Computed values

Crystal  Symmetry  Case  experiment  Theory  Remark  Result
beta-NaFeO2-type LiInSe2  -  -  band gap 2.86 eV (orthorhombic, direct)  PBE+D3  -  theoretical energy gap 1.64 eV
thortveitite-type Mg2As2O7  C2/m  (110) surface, 15.3 Å film  -  PBEsol  -  electron affinity (EA) 4.39 eV
monoclinic As1 In4 P3(010) surface  Cm  6.3-Å-thick slab  -  PBEsol  -  electron affinity (EA) 4.30 eV
monoclinic Al1 In3 N4  Pm  -  -  PBE  -  compression modulus 136 GPa
ZrSiO4  F-43m  neutral Si vacancy, 24-atom cell, from the pure elements  -  PBEsol  -  defect formation energy 14.72 eV
trigonal Ge5 Si1(11-20) surface  P3m1  4.0 Å thick hydrogen-passivated film  -  HSE06@PBE  -  theoretical Eg (direct) 2.736 eV
rhombohedral Hg5 S1 Se4  R3m  -  -  PBEsol  -  lattice parameter along the a axis 4.308 Å; cell parameter along the c axis 52.81 Å; ρ 7.927 g/cm^3; average nearest-neighbor distance 2.626 Å; separation of the closest pair of atoms 2.551 Å
trigonal Al1 Ga1 In2 N4  P3m1  -  -  PBEsol  -  lattice parameter along the a axis 3.336 Å; cell parameter along the c axis 21.84 Å
monoclinic Ge3 N8 Si3  Pm  neutral nitrogen vacancy defect (VN) (site 4 of 8), 28 atoms per supercell, pure elements as reference  -  LDA  doubtful: it includes the strain energy of another functional's geometry  defect formation energy 6.13 eV
orthorhombic Au1 Cu2 Sn1(100) surface  Ama2  6.5-Å-thick slab  -  PBE  -  WF 4.57 eV
cubic K8 S1 Se3  Pm-3m  -  -  PBE  -  formation energy per atom -1.09 eV/atom
tetragonal Al1 As1  I-4m2  -1% biaxial strain in the (001) plane  -  PBEsol  -  lattice parameter along the a axis 3.974 Å; cell parameter along the c axis 5.750 Å